Simulation summary

Q: What does HSE03 give for the (001) face of YNiGe2 (yttrium nickel germanide) (space group Cmcm, #63) (slab thickness = 4.1 Å)?
A: The E_vac − E_F is 4.41 eV.